First-principles data

La₄PoTe₃ (space group Pm3̄m), Bi_Po defect, on 1 of 4 sublattice sites by DFT-r2SCAN => DOS within ~0.4 eV of EF 0.685 states/eV per atom
InIr₄Y₅ (space group P4/mmm), neutral V_Y defect (4-fold site), 40 atoms per supercell by DFT-PBEsol => DOS within ~0.4 eV of EF 0.505 states/eV per atom
In₆Y₂La (space group P6/mmm) by DFT-PBEsol => DOS within ~0.4 eV of EF 0.496 states/eV per atom
Ga₂ZnY (space group P4/mmm), neutral Ga_Zn defect, 32 atoms per supercell by DFT-HSE06 => DOS within ~0.4 eV of EF 0.270 states/eV per atom
Hf₂Se₃ (space group R3̄), S_Se defect, dopant: S, 16.7% by TM => DOS within ~0.4 eV of EF 0.420 states/eV per atom
ScY₂LaP₄ (space group P2/m) by BEEF-vdW => DOS within ~0.4 eV of EF 0.117 states/eV per atom
HfCrPt6 (space group P4/mmm), neutral Cr vacancy, 32-atom cell by DFT-PBEsol => DOS within ~0.4 eV of EF 0.859 states/eV per atom, spin polarisation in the vicinity of the Fermi level 40.06 %, M_tot per cell 7.249 Bohr magnetons, highest spin moment of any atom 2.784 Bohr magnetons
TaPtSe2Te2 (space group P-3m1), Bi substituting for Se, 1 in 8 by DFT-HSE06 => DOS within ~0.4 eV of EF 0.327 states/eV per atom
Ga₃PtRu₂ (space group P4/mmm), Co_Ru defect, on 1 of 8 sublattice sites by DFT-HSE06 => DOS within ~0.4 eV of EF 0.228 states/eV per atom
In₂PtHf₆ (space group P6̄2m), neutral Bᵢ defect, 27 atoms per supercell by HISS => DOS within ~0.4 eV of EF 0.537 states/eV per atom
BiHfMg (space group I4/mmm), Cd_Mg defect, dopant: Cd, 10% by DFT-r2SCAN => DOS within ~0.4 eV of EF 0.414 states/eV per atom
Nb₃CN₂ (space group P6̄m2), neutral V_Nb defect (site 3 of 3), 48 atoms per supercell by DFT-HSE06 => DOS within ~0.4 eV of EF 0.268 states/eV per atom
AuRh₂La₂ (space group Cmmm), neutral Au_Rh defect, 25 atoms per supercell by DFT-r2SCAN => DOS within ~0.4 eV of EF 0.614 states/eV per atom
Hf2Zr2Co2In5 (space group P2/m), neutral Zr vacancy, 33-atom cell by DFT-PBEsol => DOS within ~0.4 eV of EF 0.595 states/eV per atom
Ag₅Sr (space group F4̄3m), neutral Oᵢ defect, 24 atoms per supercell by DFT (LDA) => DOS within ~0.4 eV of EF 0.347 states/eV per atom
RuMo₃C₂N₂ (space group P3̄m1), Mn_Mo defect (next to 3 C and 3 N), on 1 of 12 sublattice sites by DFT-HSE06 (remark: doubtful: the cells may differ in a second way, such as a distortion that only some of them made, so their differences needn't come from the stated change) => DOS within ~0.4 eV of EF 0.363 states/eV per atom
AlMg₃B₈ (space group P6/mmm) by DFT (LDA) => DOS within ~0.4 eV of EF 0.189 states/eV per atom
NbZrHf₂N₄ (space group P6̄m2), Ti_Zr defect, on 1 of 4 sublattice sites by DFT-HSE06 => DOS within ~0.4 eV of EF 0.287 states/eV per atom
IrRuY₄ (space group C2/c), neutral V_Y defect (4-fold site), 24 atoms per supercell by DFT-PBEsol => DOS within ~0.4 eV of EF 0.743 states/eV per atom
NiAs-type AlAs (space group P63/mmc), S substituting for As, 5.56% S by DFT (LDA) (remark: doubtful) => DOS within ~0.4 eV of EF 0.159 states/eV per atom
NbHf₄C₄ (space group I4/m) by DFT (LDA) => DOS within ~0.4 eV of EF 0.393 states/eV per atom
Sn₃InAg₄Ba₂ (space group C222) by BEEF-vdW => DOS within ~0.4 eV of EF 0.521 states/eV per atom
ZnCuNiTa (space group F4̄3m), Co_Zn defect, on 1 of 8 sublattice sites by DFT-PBEsol => DOS within ~0.4 eV of EF 0.548 states/eV per atom, spin polarisation in the vicinity of the Fermi level -3.09 %, M_tot per cell 1.066 Bohr magnetons, highest spin moment of any atom 1.175 Bohr magnetons
Ni₃PtGe₄ (space group Pm), Cu_Ni defect (site 2 of 3), dopant: Cu, 8.33% by r2SCAN+rVV10 => DOS within ~0.4 eV of EF 0.320 states/eV per atom